- spinel nickel germanate: r²SCAN+U (remark: without LO-TO splitting) highest zone-center phonon 756 cm⁻¹
- CaIrSn2 (Cmcm): DFT-r2SCAN highest phonon energy 26 meV
- P3ScSr3 (Pnma): r²SCAN+rVV10 (remark: without LO-TO splitting) highest zone-center phonon 352 cm⁻¹
- niobium oxytrichloride (NbOCl3) (P-421m): r²SCAN+rVV10 and r²SCAN mean longitudinal polar phonon 57 meV
- Zr3V3C (Fd-3m): DFT-r2SCAN rms displacement along one axis at 0 K (Zr) 0.036 Å, rms displacement along one axis at 0 K (V) 0.047 Å, rms displacement along one axis at 0 K (C) 0.056 Å
- F12OTl2Zr3 (R-3m): DFT-r2SCAN highest mode slope 4.6 cm-1/GPa, highest mode Gruneisen parameter 0.44, least Gruneisen parameter of modes from 50 cm-1 0.2, bulk modulus 62 GPa
- Bi3O6Sc (P21/c): DFT-r2SCAN (remark: has imaginary modes) most imaginary phonon frequency -27 cm-1, highest phonon frequency 596 cm-1, highest longitudinal phonon frequency at gamma 596 cm-1
- CuLuSn (P63mc), free carriers (electrons): r²SCAN + SOC (remark: The undoped crystal's own electrons and holes change the coefficient by 10 μV/K or more up to 10²¹ per cm³ at 300 K, up to 10²¹ at 600 K and up to 10²¹ at 900 K, and the second set's often at heavier doping and lower temperature too. Those values hang on the overlap, and on giving electrons and holes the same relaxation time. r2SCAN can close a real gap. HSE06 gives these bands no gap) Seebeck coefficient at 300 K (doping 1e+18 per cm³) -11 μV/K, Seebeck coefficient at 300 K (doping 1e+19 per cm³) -11 μV/K, Seebeck coefficient at 300 K (doping 1e+20 per cm³) -11 μV/K, Seebeck coefficient at 300 K (doping 1e+21 per cm³) -11 μV/K
- SrAg2F8 (I422), electrons: HSE06 + SOC Seebeck coefficient at 900 K (doping 1e+18 per cm³) -824 μV/K, Seebeck coefficient at 900 K (doping 1e+19 per cm³) -625 μV/K, Seebeck coefficient at 900 K (doping 1e+20 per cm³) -427 μV/K, Seebeck coefficient at 900 K (doping 1e+21 per cm³) -228 μV/K
- AgBiTe2 (R-3m), holes: HSE06 + SOC Seebeck coefficient at 300 K (doping 1e+18 per cm³) 205 μV/K, Seebeck coefficient at 300 K (doping 1e+19 per cm³) 308 μV/K, Seebeck coefficient at 300 K (doping 1e+20 per cm³) 167 μV/K, Seebeck coefficient at 300 K (doping 1e+21 per cm³) 56 μV/K
- YB (R-3m): DFT-r2SCAN superconducting gap 0.65 meV, gap spread 88 %, London penetration depth 61 nm, coherence length 68 nm, Sommerfeld coefficient with phonon enhancement 7.4 mJ/(K² mol of formula units), states of both spins at Fermi level 0.95 per eV per atom
- Mn2O6SnZr (R3): r²SCAN+U mean on site force constant (Mn) 136 N/m, mean on site force constant (Zr) 334 N/m, mean on site force constant (Sn) 407 N/m, mean on site force constant (O) 186 N/m
- Sr-122 (SrFe2As2) (I4/mmm): DFT-r2SCAN rms displacement along one axis at 298 K (Sr) 0.108 Å, rms displacement along one axis at 298 K (Fe) 0.094 Å, rms displacement along one axis at 298 K (As) 0.093 Å
- Ca4O19Ru6 (I23): DFT-r2SCAN energy above hull 60 meV/atom, cohesive energy 5.17 eV/atom, density 4.76 g/cm³
- B2O5SrZn (C2): DFT-r2SCAN strongest infrared line 1364 cm-1, strongest infrared line's intensity 2116 km/mol, total infrared intensity 6322 km/mol, highest polar longitudinal frequency 1494 cm-1
- L12 Pt3Zr (Pm-3m): PBEsol + SOC phonon energy below which half of the resistivity at 77 K lies 13 meV